[r²SCAN+rVV10] β-Si3N4(0001) with NH2 at 6.0 × 10¹⁴ cm⁻² and NH at 6.0 × 10¹⁴ cm⁻², reaction N-H* + N-Ta(NMe2)4* → (N)2Ta(NMe2)3* + HNMe2 (later ligand exchange; following N-H* + Ta(NMe2)5 → N-Ta(NMe2)4* + HNMe2; the grafted Ta is bonded to one NH of the surface), 1.50 nm² cell (remark: may be largely strain): computed electronic gap of the thin slab model with its surface states following the reaction and release of any volatile product = 2.70 eV